Computed values

LDA on r2SCAN+rVV10 geometries run on free-standing (001) slab of tetragonal (P42/nmc) ZrO2 with 6 cation layers, indexed with a = 3.6 Å, b = 3.6 Å, c = 5.2 Å, coverage of 2 HF per 26 Å² on each surface (remark: not checked against measurements) finished: energy of the crystal that it was cut from relative to the bulk monoclinic (P21/c) phase = 54.7 meV per cation
r2SCAN on r2SCAN+rVV10 geometries run on a free-standing (001) film of 4 cation layers cut from tetragonal (P42/nmc) Hf0.5Zr0.5O2, indexed on a 3.6 × 3.6 × 5.2 Å cell, Hf and Zr in alternate planes, with 2 H2O taken up on each face per 26 Å² cell (remark: not checked against measurements) finished: energy of the crystal that it was cut from relative to the bulk monoclinic (P21/c) phase = 113.7 meV per cation
LDA on r2SCAN+rVV10 geometries run on a free-standing (111) film of 5 cation layers cut from polar orthorhombic (Pca21) HfO2, polar axis c, 1×2 cell, with 1 × (F⁻ added on the positive face and O replaced by F on the negative face) per 90 Å² cell (remark: not checked against measurements) finished: energy of the crystal that it was cut from relative to the bulk monoclinic (P21/c) phase = 48.6 meV per cation, vacuum level at the polarization's positive face minus that at its negative face = -0.65 eV